Simulation summary

YInPt2O7 (Imma) by DFT-PBEsol -> enthalpy of formation -1.64 eV/atom
CoSnBi (R-3m) by rVV10 -> enthalpy of formation 0.13 eV/atom